{"compound": "adsorbed CH3CH2CH on Ir(211)", "method": "rev-vdW-DF2", "shortest bond from adsorbate C to surface Ir [Å]": 2.07, "longest C-H bond length within the adsorbate [Å]": 1.11, "longest C-C bond length within the adsorbate [Å]": 1.53}